Calculations on the reaction [C6H5N]H* + Mn(iPr-amd)2 → [C6H5N]Mn(iPr-amd)* + HiPr-amd (Mn(iPr-amd)2 = bis(N,N'-diisopropylacetamidinato)manganese) at a full inhibitor layer of aniline (bound by aniline → C6H6N* + ½ H2; 4.5 per nm²), less one molecule per cell, on bare TiN(100) surface (in-plane cell area 1.78 nm²) with optB88-vdW//r2SCAN+rVV10 (remark: not checked against measurements) yield an energy change of reaction from isolated reactants to adsorbed products of 1.46 eV.
Calculations on the reaction Ru(tmm)(CO)3 → Ru(tmm)(CO)2* + CO (Ru(tmm)(CO)3 = tricarbonyl(trimethylenemethane)ruthenium) at a full inhibitor layer of (dimethylamino)trimethylsilane (bound by SiMe3(NMe2) → SiC3H9* + C2H6N*; 0.8 per nm²) on bare amorphous HfO2 (1.19 nm² cell, gas at 10 Pa) with transition-state theory on HSE06-D3(BJ)//r2SCAN+rVV10 (remark: not checked against measurements; one patch of a glass that a learned potential made; with estimated vibrations) yield an activation energy for reaction out of the adsorbed state from the Arrhenius equation at 250 °C of 1.79 eV, a log10 of the surface reaction rate constant relative to the adsorbed state, k in s⁻¹, T = 250 °C of -4.2, a log k_b (base 10, backward reaction, s⁻¹) at 250 °C of 7.5 and a log10 of the reaction probability per impingement at T = 250 °C of -11.7.
Calculations on the reaction Ru(EtCp)2 → C14H17Ru* + H* (by C-H scission; Ru(EtCp)2 = bis(ethylcyclopentadienyl)ruthenium) at a full inhibitor layer of benzoic acid (bound by PhCOOH → C7H5O2* + ½ H2; 1.9 per nm²) on clean Ru(0001) surface (in-plane cell area 1.57 nm²) with r2SCAN+rVV10 (remark: not checked against measurements; the inhibitors move aside, over an unknown barrier) yield a ΔE_TS (vs. separated reactants) of 0.73 eV, a surface reaction barrier starting from the adsorbed state of 1.69 eV, an E_TS(inhibited) − E_TS(uninhibited), each at its best site of 3.02 eV and an energy change of reaction from isolated reactants to adsorbed products of 0.55 eV.
With r2SCAN+rVV10, we obtain for the reaction C4H9S* → C4H8 + SH* at a full inhibitor layer of butanethiol (bound by BuSH → C4H9S* + ½ H2; 5.9 per nm²) on clean Cu(100) surface (in-plane cell area 1.01 nm²) (remark: this method missed its lab check on layers' densities and losses) an activation energy (E_act) of 1.60 eV, a heat of reaction at the DFT energy level (ΔE), to adsorbed products of 1.08 eV, a ΔE_rxn (separated products) of 1.21 eV and a byproduct desorption energy, E_des of 0.13 eV.
Calculations on HfCl4 adsorbed on a full inhibitor layer of aniline (bound by aniline → C6H6N* + ½ H2; 2.7 per nm²), less one molecule per cell, on clean W(110) surface (in-plane cell area 1.48 nm²) with r2SCAN+rVV10 yield a shortest chlorine–tungsten distance, from the molecule to the surface of 2.59 angstrom, a shortest hafnium–tungsten distance, from the molecule to the surface of 2.87 angstrom, a height of the precursor Hf atom above the topmost heavy atom of the undisturbed layer of 0.1 angstrom and a net Bader charge of the adsorbed molecule of -0.73 e.
With transition-state theory on r2SCAN+rVV10, we obtain for the reaction O-H* + NiCp2 → O-Ni(C5H5)* + CpH (NiCp2 = bis(cyclopentadienyl)nickel) on methylated amorphous SiO2 as a model for SiOCH, with 2.8 Si–CH3 nm⁻² and 1.4 OH nm⁻² (cell footprint 1.45 nm², gas pressure set to 10 Pa) (remark: this method missed its lab check on sticking probabilities; one patch of a glass that a learned potential made; the slab may have a lower form) a log10 of the net rate per site in s⁻¹ at 150 °C, for this reaction in the absence of competing ones of -2.9, a log10 of the net rate per site in s⁻¹ at 250 °C, for this reaction in the absence of competing ones of -2.4, a log10 of the net rate per site in s⁻¹ at 350 °C, for this reaction in the absence of competing ones of -2.1 and a log10 of the net rate per site in s⁻¹ at 450 °C, for this reaction in the absence of competing ones of -1.8.